{"formula": "O3TiZn", "sg": "#36", "xc": "r²SCAN", "electron density of states mass [m_e]": 7.2, "effective density of conduction states at 300 K [per cm³]": 4.9e+20, "distance to the next conduction band [eV]": 0.00, "hole mass [m_e]": 1.9, "hole density of states mass [m_e]": 2.7, "effective density of valence states at 300 K [per cm³]": 1.1e+20}
{"formula": "C18H42B20", "sg": "#2", "xc": "r2SCAN+rVV10", "electron density of states mass [m_e]": 9.9, "effective density of conduction states at 300 K [per cm³]": 7.8e+20, "distance to the next conduction band [eV]": 0.00, "hole mass [m_e]": 3.6, "hole density of states mass [m_e]": 8.1, "effective density of valence states at 300 K [per cm³]": 5.8e+20}
{"formula": "RbNpO2(CO3)", "sg": "Pmn21", "xc": "r²SCAN", "electron density of states mass [m_e]": 24, "effective density of conduction states at 300 K [per cm³]": 3e+21, "distance to the next conduction band of its spin [eV]": 0.00, "distance to the conduction bottom of the other spin [eV]": 0.27, "hole mass [m_e]": 12, "hole density of states mass [m_e]": 7.5}
{"formula": "Ag6AsS6Sb", "sg": "#146", "xc": "r²SCAN", "electron density of states mass [m_e]": 0.95, "effective density of conduction states at 300 K [per cm³]": 2.3e+19, "distance to the next conduction band [eV]": 0.52, "hole mass [m_e]": 0.57, "hole density of states mass [m_e]": 0.60, "effective density of valence states at 300 K [per cm³]": 1.2e+19}
{"formula": "N6Pu3UY2", "sg": "#12", "xc": "r²SCAN", "electron density of states mass [m_e]": 4.5, "effective density of conduction states at 300 K [per cm³]": 2.4e+20, "distance to the next conduction band of its spin [eV]": 0.01, "hole mass [m_e]": 12, "hole density of states mass [m_e]": 8.6, "effective density of valence states at 300 K [per cm³]": 6.3e+20}
{"formula": "C14H10N2O9Zn", "sg": "#15", "xc": "r2SCAN+rVV10", "electron density of states mass [m_e]": 5.1, "effective density of conduction states at 300 K [per cm³]": 2.9e+20, "distance to the next conduction band [eV]": 0.00, "hole mass [m_e]": 22, "hole density of states mass [m_e]": 17, "effective density of valence states at 300 K [per cm³]": 1.7e+21}
{"formula": "F7GeY", "sg": "#4", "xc": "r²SCAN", "electron density of states mass [m_e]": 0.82, "effective density of conduction states at 300 K [per cm³]": 1.9e+19, "distance to the next conduction band [eV]": 0.77, "hole mass [m_e]": 28, "hole density of states mass [m_e]": 21, "effective density of valence states at 300 K [per cm³]": 2.4e+21}
{"formula": "MgO6WZn2", "sg": "#146", "xc": "r²SCAN", "electron density of states mass [m_e]": 4.3, "effective density of conduction states at 300 K [per cm³]": 2.3e+20, "distance to the next conduction band [eV]": 0.31, "hole mass [m_e]": 2.5, "hole density of states mass [m_e]": 4.1, "effective density of valence states at 300 K [per cm³]": 2.1e+20}
{"formula": "Ga2GeSe6", "sg": "#15", "xc": "r2SCAN+rVV10", "electron density of states mass [m_e]": 3.5, "effective density of conduction states at 300 K [per cm³]": 1.7e+20, "distance to the next conduction band [eV]": 0.20, "hole mass [m_e]": 2.1, "hole density of states mass [m_e]": 3.2, "effective density of valence states at 300 K [per cm³]": 1.4e+20}
{"formula": "Cr2Pu5S12", "sg": "#12", "xc": "r²SCAN", "electron density of states mass [m_e]": 12, "effective density of conduction states at 300 K [per cm³]": 1e+21, "distance to the next conduction band of its spin [eV]": 0.00, "distance to the conduction bottom of the other spin [eV]": 1.31, "hole mass [m_e]": 15, "hole density of states mass [m_e]": 8.1}
{"formula": "HgUBr3", "sg": "R-3", "xc": "r2SCAN+rVV10", "electron density of states mass [m_e]": 11, "effective density of conduction states at 300 K [per cm³]": 8.7e+20, "distance to the next conduction band of its spin [eV]": 0.00, "distance to the conduction bottom of the other spin [eV]": 0.60, "hole mass [m_e]": 31, "hole density of states mass [m_e]": 21}
{"formula": "Cl5FeSrTl", "sg": "#15", "xc": "r2SCAN+U+rVV10", "electron density of states mass [m_e]": 13, "effective density of conduction states at 300 K [per cm³]": 1.2e+21, "distance to the next conduction band of its spin [eV]": 0.00, "distance to the conduction bottom of the other spin [eV]": 0.99, "hole mass [m_e]": 5.8, "hole density of states mass [m_e]": 2.9}
{"formula": "spinel MgSc2Te4", "xc": "r2SCAN+rVV10", "electron density of states mass [m_e]": 0.42, "effective density of conduction states at 300 K [per cm³]": 6.8e+18, "distance to the next conduction band [eV]": 0.34, "hole mass [m_e]": 0.57, "hole density of states mass [m_e]": 1.3, "effective density of valence states at 300 K [per cm³]": 3.6e+19}
{"formula": "CsF12Hg4Na3", "sg": "#204", "xc": "r²SCAN", "electron density of states mass [m_e]": 0.47, "effective density of conduction states at 300 K [per cm³]": 8.1e+18, "distance to the next conduction band [eV]": 3.04, "hole mass [m_e]": 1.5, "hole density of states mass [m_e]": 6.1, "effective density of valence states at 300 K [per cm³]": 3.8e+20}
{"formula": "TlAc2PaS6", "sg": "R3", "xc": "r2SCAN+rVV10", "electron density of states mass [m_e]": 22, "effective density of conduction states at 300 K [per cm³]": 2.6e+21, "distance to the next conduction band [eV]": 0.17, "hole mass [m_e]": 1.7, "hole density of states mass [m_e]": 2.4, "effective density of valence states at 300 K [per cm³]": 9.5e+19}
{"formula": "Sr3V2O3S4", "sg": "P63", "xc": "r²SCAN", "electron density of states mass [m_e]": 5.6, "effective density of conduction states at 300 K [per cm³]": 3.3e+20, "distance to the next conduction band of its spin [eV]": 0.34, "distance to the conduction bottom of the other spin [eV]": 0.49, "hole mass [m_e]": 2.0, "hole density of states mass [m_e]": 6.4}
{"formula": "C5H5Cs", "sg": "#62", "xc": "r2SCAN+rVV10", "electron density of states mass [m_e]": 1.8, "effective density of conduction states at 300 K [per cm³]": 5.9e+19, "distance to the next conduction band [eV]": 0.02, "hole mass [m_e]": 6.3, "hole density of states mass [m_e]": 17, "effective density of valence states at 300 K [per cm³]": 1.8e+21}
{"formula": "BaCrO4Y", "sg": "#62", "xc": "r2SCAN+U", "electron density of states mass [m_e]": 4.4, "effective density of conduction states at 300 K [per cm³]": 2.3e+20, "distance to the next conduction band of its spin [eV]": 0.02, "hole mass [m_e]": 11, "hole density of states mass [m_e]": 5.9, "effective density of valence states at 300 K [per cm³]": 3.6e+20}
{"formula": "Cl6MnPb", "sg": "#166", "xc": "r2SCAN+U+rVV10", "electron density of states mass [m_e]": 3.8, "effective density of conduction states at 300 K [per cm³]": 1.9e+20, "distance to the next conduction band of its spin [eV]": 0.00, "hole mass [m_e]": 1.9, "hole density of states mass [m_e]": 2.0, "effective density of valence states at 300 K [per cm³]": 7e+19}
{"formula": "AuK3Sn4", "sg": "#59", "xc": "r²SCAN", "electron density of states mass [m_e]": 0.69, "effective density of conduction states at 300 K [per cm³]": 1.4e+19, "distance to the next conduction band [eV]": 0.00, "hole mass [m_e]": 0.51, "hole density of states mass [m_e]": 1.8, "effective density of valence states at 300 K [per cm³]": 6e+19}
{"formula": "Cl6IrNa", "sg": "#15", "xc": "r2SCAN+rVV10", "electron density of states mass [m_e]": 5.2, "effective density of conduction states at 300 K [per cm³]": 3e+20, "distance to the next conduction band of its spin [eV]": 0.00, "hole mass [m_e]": 3.4, "hole density of states mass [m_e]": 4.5, "effective density of valence states at 300 K [per cm³]": 2.4e+20}
{"formula": "K2NpO6Sc2", "sg": "#12", "xc": "r²SCAN", "electron density of states mass [m_e]": 7.8, "effective density of conduction states at 300 K [per cm³]": 5.5e+20, "distance to the next conduction band of its spin [eV]": 0.02, "hole mass [m_e]": 19, "hole density of states mass [m_e]": 14, "effective density of valence states at 300 K [per cm³]": 1.3e+21}
{"formula": "AsBi2HO6", "sg": "#8", "xc": "r²SCAN", "electron density of states mass [m_e]": 0.37, "effective density of conduction states at 300 K [per cm³]": 5.6e+18, "distance to the next conduction band [eV]": 2.16, "hole mass [m_e]": 1.1, "hole density of states mass [m_e]": 1.3, "effective density of valence states at 300 K [per cm³]": 3.8e+19}
{"formula": "Ba2H6Zn", "sg": "#225", "xc": "r²SCAN", "electron density of states mass [m_e]": 0.39, "effective density of conduction states at 300 K [per cm³]": 6.2e+18, "distance to the next conduction band [eV]": 3.14, "hole mass [m_e]": 0.50, "hole density of states mass [m_e]": 0.99, "effective density of valence states at 300 K [per cm³]": 2.5e+19}